Relaxed structures from a DFT study of the gas-phase ligand exchange WOF4 + GeH4 → WH(O)F3 + GeH3F

They can include metastable forms and fragments. Learned potentials proposed many of the starting structures.

The products' complex (4 F, 1 Ge, 4 H, 1 O and 1 W atoms, singlet), relaxed in ωB97X-D3(BJ):
11
pbc="F F F"
W -0.507 -1.038 -1.147
F 1.197 -1.081 -0.371
F -2.319 -0.707 -1.234
F -0.077 0.649 -1.882
F -0.701 0.505 0.647
O -0.351 -2.271 -2.264
Ge 0.712 1.339 1.378
H 0.047 2.496 2.122
H 1.579 1.766 0.202
H 1.331 0.29 2.296
H -0.911 -1.949 0.254
